Task: estimate the r²SCAN result for AgHg3SbO6 (R-3c, no. 167).
Answer: hydrostatic bulk modulus 51.0 GPa

Q: What does r²SCAN give for AgTaTeO6 (P-31c, no. 163)?
A: The hydrostatic bulk modulus is 57.7 GPa.

Q: What does r²SCAN give for Mg8Sn3Ge (Pm-3m)?
A: The hydrostatic bulk modulus is 48.1 GPa.

Task: estimate the r²SCAN result for Zr4TaC4 (I4/m, no. 87).
Answer: hydrostatic bulk modulus 202 GPa